trigonal CoAs$_{2}$O$_{6}$ in P$\bar{3}$1m, trigonal, (10$\bar{1}$1) facet, 6.1 Å slab by HSE06 (remark: not the ground state) → theoretical bandgap 3.77 eV